Computed values

r2SCAN meta-GGA gives an O atom (bonded to 2 In and 2 Zn; 3.90 Å from the defect) at interstitial H (charge +1; as a hydroxyl; nearest metals Zn at 2.5 Å, Zn at 2.5 Å, In at 2.8 Å, In at 2.8 Å and Ga at 2.9 Å) in low-density amorphous InGaZnO4 (5.24 g/cm³) (remark: not checked against measurements; a learned potential made the glass; includes a lasting rearrangement of the glass; without the cell's charged background, about 0.2 eV higher per unit of positive charge; with the core hole its sign may differ) an initial-state O 1s core-level binding energy shift relative to the O average in the defect-free film of -0.22 eV and a change in the atom's initial-state O 1s binding energy on introducing the defect of 0.14 eV.

r2SCAN + Landauer transport gives C at the asymmetric 35.4° grain boundary (1 -4 1)/(-11 -4 5) (Σ27) in bcc Mo (lowest arrangement found, 3.17 solute atoms per nm²) (remark: this method missed its lab check on pure metals' clean boundaries; the solute changed the boundary's structure) a ΔγGB (specific resistance change from the clean GB) of 0.112 fΩ m², a RA product of 1.06 fΩ m², a mean electron reflectivity seen from the (1 -4 1) grain of 56.6 %, a mean electron reflectivity seen from the (-11 -4 5) grain of 56.0 % and a Landauer conductance divided by cross-sectional area of 0.5328 ×10¹⁵ S/m².